| crystal | system | functional | remark | ¹¹⁵In quadrupolar coupling constant C_Q [MHz] | EFG asymmetry parameter η |
|---|---|---|---|---|---|
| amorphous In-Ga-Zn oxide (In:Ga:Zn = 2:3:1) | In atom (with a share of the trapped electrons; neighbours O at 2.12, 2.18, 2.21 and 2.23 Å; nearest metal Ga at 2.61 Å; 1.56 Å from the defect) at an O vacancy with one H 4.2 Å away (charge -1; as H on metal; the missing O was bonded to 2 In and 2 Ga; the metals nearest to the vacant site are In at 1.6 Å, Zn at 1.8 Å, Ga at 1.9 Å, Ga at 3.1 Å and Ga at 3.6 Å) | LAK on r2SCAN geometries | such values missed their lab check, which had only other elements; a learned potential made the glass; it may ionize in a larger cell; metals trap two of the electrons, and in HSE06 such forms are almost never as stable as charge +1 | -207 | 0.79 |
| In-Ga-Zn oxide (amorphous, 3:2:1 metal atomic ratio) | In atom (bonded to 5 O and 1 H; to 6 O without the defect; 1.95 Å from the defect) at an O vacancy holding one H (charge -1; as H on metal; the missing O was bonded to 4 In; nearest metals In at 1.9 Å, In at 2.1 Å, In at 2.4 Å, In at 2.9 Å and Ga at 3.5 Å) | r²SCAN | such values missed their lab check, which had only other elements; a learned potential made the glass; it may ionize in a larger cell; metals trap two of the electrons, and in HSE06 such forms are almost never as stable as charge +1 | 235 | 0.58 |